Computed values

* O vacancy in an m-HfO2(010) stack contacted on both sides by TiN(001) electrodes, at interface 1, 2.0 Å away from the last atomic plane of the electrode, bonded to 3×Hf and 1×Ti, 9.4×10¹³ cm⁻²: LAK (remark: one site in one model; not checked against measurements) formation energy with E_F at the electrode Fermi level, relative to O2 molecules 5.52 eV, scavenging energy to move this site's O into the electrode (negative if favourable), on an inner site of the electrode's N, which is pushed towards the interface or into it 5.78 eV, oxygen scavenging energy of this site, with the O filling an existing N vacancy of the electrode (negative = favorable) 1.08 eV, energy change on moving this site's O atom to the closer interface (negative if energetically favorable) -1.02 eV